LDA run on Hg5S4Se (#160) finished: volume per atom = 25 Å³/atom
MS2 run on HfO4Zn2 (#65) finished: volume per atom = 12 Å³/atom
r2SCAN run on Cl4Cu2Zn (#111) finished: volume per atom = 21 Å³/atom
MACE-MPA-0 (machine-learned potential) run on BaO8P2Si (#12), 6 GPa finished: volume per atom = 12 Å³/atom
HSE06 run on AuPd3 (#139) finished: volume per atom = 16 Å³/atom
rVV10 run on Ge6SSeTe4 (#156), -2% equibiaxial strain in (0001) finished: volume per atom = 27 Å³/atom
HSE06 run on Al2As2GaInSb2 (#8), ε_[010] = +3.6%, uniaxial finished: volume per atom = 28 Å³/atom
HSE06 run on AsGa3In3P3Sb2 (#8) finished: volume per atom = 26 Å³/atom